Simulation summary

crystal & symmetry & case & method & hole mass (harmonic mean over directions) [m_e] & energy relative to the unstrained cell [meV/atom] & mean in-plane stress, positive in tension [GPa] \\
\hline
monoclinic BaPd2S4 & P2_1/m & under biaxial strain of +1.6% in the (001) plane, other dimensions fixed & r2SCAN & 1.532 & 4.334 & 2.007 \\